Simulation summary

r2SCAN meta-GGA gives In diffusion along the coincidence interface between Cu (111) and Ru (0001) (matched at 13:12 surface cells, rotated by 16.1°, Ru strained by -2.7% and -2.7%) (remark: this method missed its lab check; an idealized interface) a migration barrier of the pair of substitutional In and a vacancy on Cu sites (along [-101]) of 0.93 eV and a migration barrier of the pair of substitutional In and a vacancy on Cu sites (along [1-21]) of 0.93 eV.